Calculated properties

Calculations on EtCp* → cyclo[C(CHCH$_{3}$)CHCHCHCH]* + H* on Mo(110) with r²SCAN+rVV10//rev-vdW-DF2 (remark: not checked against measurements) yield a reaction energy for separately adsorbed reactants and products of -0.78 eV.

With rev-vdW-DF2, we obtain for the reaction CCHCC* → CHC* + C2* on Ru(10-15) (remark: not checked against measurements) a reaction energy for separately adsorbed reactants and products of -0.98 eV.

With HSE06-D3(BJ)//r²SCAN+rVV10, we obtain for the reaction O-AlMe(OiPr)* → O-AlMe(OH)* + MeCH=CH2 (alkene elimination; following O-H* + AlMe2(OiPr) → O-AlMe(OiPr)* + CH4; the grafted Al is bonded to one O and one OH of the surface) on α-cristobalite SiO2(101) with 4.9 single silanols per nm² (1.63 nm² cell) (remark: not checked against measurements) a ΔE$_{rxn}$ (separated products) of 1.52 eV, a reaction energy to infinitely separated products (best site among those sampled) of 0.96 eV, an energy of reaction to the adsorbed products (desorption not included) of 0.96 eV and a desorption energy of the volatile product of 0.56 eV.